Formula & Space group & System & Theory & Remark & Result \\
\hline
HfSiO4 & I41/amd & N on O's site next to a vacancy of O, charge +3, atom: Hf with 6 O at 2.02 to 2.31 Å and 1 N at 2.34 Å, 2.3 Å from the defect & r2SCAN ΔSCF & such values missed their lab check, which had only other elements; the frozen core may make Hf's shifts 10 to 20% too large & ΔBE(Hf 4f) vs. defect-free bulk 1.01 eV; initial-state term of ΔE_B(Hf 4f) (defective minus perfect crystal) 1.03 eV; ΔE_B(Hf 4f) due to final-state effects (vs. the pristine host) -0.02 eV \\
(100)-oriented orthorhombic Hf₀.₅Zr₀.₅O₂ on amorphous SiO₂ & - & Hf atom (bonded to 6 O at 2.03 to 2.58 Å and 1 N at 2.14 Å; bonded to the added N; 0.8 Å into the orthorhombic Hf0.5Zr0.5O2 from the interface) at an O vacancy with added N (charge +1; 0.6 Å into the orthorhombic Hf0.5Zr0.5O2 from the interface) in a stack & r2SCAN ΔSCF on HSE06 geometries & atoms' shifts narrowly missed their lab check; one small model of the interface; the alloy is an ordered stand-in; includes a wider rearrangement of the stack; the frozen core made Hf's shifts 21% too large in test molecules & Hf 4f chemical shift relative to the same atom in the absence of the defect -0.03 eV \\